Calculated properties

We ran PET-MAD-S 1.6 (machine-learned potential) on InBN₂ (P3m1) (remark: without LO-TO splitting) and found that its highest Γ-point phonon frequency is 1158 1/cm.

When Hf₆P₂As (P6̄2m) is calculated with PET-OMat-S (machine-learned potential) (remark: without LO-TO splitting), the highest Γ-point phonon frequency is 281 1/cm.